Computed values

- film of HoTl(110) on ZrCoBi(110): r2SCAN+rVV10 with HSE06 band edges (remark: this method failed a lab check: a barrier's change between two metals on one substrate; 4f levels left out) electron barrier height 0.56 eV, hole barrier height 0.74 eV
- film of PtSe2(0001) on As2S3(010): r2SCAN+rVV10 with HSE06 band edges (remark: this method failed a lab check: a barrier's change between two metals on one substrate) electron barrier height 1.34 eV, hole barrier height 1.37 eV